Computed values

At the WC level, cubic LiCu₂Ge in No. 225 shows a density of electronic states g(E) within roughly 0.2 eV on either side of the Fermi level of 0.233 states/eV per atom and a mean Fermi velocity ⟨vF⟩ of 10.75 10⁵ m/s. At the LDA (VWN) level, trigonal ordered In₀.₅Ga₀.₅S in No. 156 shows a calculated Eg^dir of 0.819 eV.